{"formula": "AuAgGa2", "sg": "Cmcm", "case": "on the lattice of AuZnGa2", "xc": "DFT-PBEsol", "density of states within about 0.2 eV of the Fermi level [states/eV per atom]": 0.312}
{"formula": "Hf5Os4Co", "sg": "P4/mmm", "case": "+3% biaxial strain in the (001) plane", "xc": "DFT-HSE06", "remark": "doubtful", "density of states within about 0.2 eV of the Fermi level [states/eV per atom]": 0.194}
{"formula": "NiRuF6", "sg": "P312", "xc": "DFT-PBEsol", "density of states within about 0.2 eV of the Fermi level [states/eV per atom]": 0.587, "spin polarisation near the Fermi level [%]": -99.91, "largest spin moment on one atom [μB]": 1.642}
{"formula": "LuRu2GeSi", "sg": "I4mm", "xc": "vdW-DF-cx", "density of states within about 0.2 eV of the Fermi level [states/eV per atom]": 0.530}
{"formula": "FeRu4In5", "sg": "P4/mmm", "case": "at 5 GPa", "xc": "AM05", "density of states within about 0.2 eV of the Fermi level [states/eV per atom]": 1.096, "spin polarisation near the Fermi level [%]": -27.09, "largest spin moment on one atom [μB]": 2.019}
{"formula": "PtS2F2", "sg": "C2/m", "case": "on the lattice of NiS2F2", "xc": "r²SCAN+rVV10", "density of states within about 0.2 eV of the Fermi level [states/eV per atom]": 0.511}
{"formula": "Ti6RuTeSe", "sg": "P-6", "xc": "r²SCAN-L", "density of states within about 0.2 eV of the Fermi level [states/eV per atom]": 1.021}
{"formula": "Mg5Pd4Pt", "sg": "P4/mmm", "xc": "N12-SX", "remark": "doubtful", "density of states within about 0.2 eV of the Fermi level [states/eV per atom]": 0.209}